DFT results

| Formula | Symmetry | System | Method | Remark | Result |
|---|---|---|---|---|---|
| Bi2(TeO3)3 | P21/c | - | HSEsol | - | cell volume per atom 17 Å3/atom |
| GdMg2Au(130) slab | Cmcm | - | r2SCAN meta-GGA | - | γ_surf 1.0 J/m^2 |
| PrSi2(112) slab | I4_1/amd | - | RPA, on RPBE's structures | - | ΔE_ads of CO at the RPA level -0.37 eV |
| Ti3W2O12 | Pbcn | Mg_i | r2SCAN, against HSE06's band edges | - | min(ET − EV, EC − ET) for the deepest defect level 0.54 eV |
| ZnRuO4 | I-4 | - | r2SCAN meta-GGA | - | net spin moment 0.0 μB/atom |
| AgSb2As(001) slab | P4mm | - | the study of adsorption in HSE06 (starting from r2SCAN's structures) | - | adsorption energy E_ads of H at the HSE06 level 0.37 eV |
| L12 Ni3Sn(211) slab | Pm-3m | spin-restricted | r2SCAN meta-GGA | - | γ_surf 1.9 J/m^2 |
| GeSb4Se4 | P-3m1 | - | r2SCAN meta-GGA | - | formation energy per atom -0.2 eV per atom |
| Hf6N(2-1-11) slab | P-31m | - | r2SCAN meta-GGA | - | hydrogen adsorption energy calculated with the r²SCAN functional -1.33 eV; chlorine adsorption energy calculated with the r²SCAN functional -3.03 eV; E_ads(H) − E_ads(Cl) (r2SCAN) 1.70 eV |
| Bi2Te2S | R-3m | (0001) surface | r2SCAN+rVV10 | - | electron affinity χ from a semilocal functional 4.47 eV; VBM depth below vacuum (semi-local functional) 4.76 eV |
| AgCuAl2Te4 | I-4 | - | HSE06+D3 | - | cell volume per atom 28 Å3/atom |
| Pb2TeO5(310) slab | C2/c | - | r2SCAN meta-GGA | perhaps lowered by a distortion | γ_surf 0.5 J/m^2 |
| CuNbTe2 | Pm | no spin | r2SCAN+rVV10 | - | theoretical density 7.43 g/cc; cohesive energy per atom 4.28 eV per atom; N(EF) 0.298 per eV per atom |
| NbV2(311) slab | Fd-3m | - | r2SCAN meta-GGA | - | γ_surf 2.7 J/m^2 |
| Ca2Hf7O16 | R-3 | - | r2SCAN+rVV10 | - | equilibrium crystal shape (ECS) elongation 1.17; flatness of the Wulff construction 1; area fraction of the dominant facet family in the Wulff shape 77 %; weighted surface energy of the Wulff shape 1.344 J/m^2; formation energy of a 5 nm nanoparticle -3.656 eV per atom; particle sphericity from the Wulff construction 0.86 |
| Ir16O45(NO3) | R32 | spin-restricted | r2SCAN meta-GGA | - | theoretical density 9.29 g/cc; cohesive energy per atom 4.49 eV per atom; N(EF) 0.487 per eV per atom |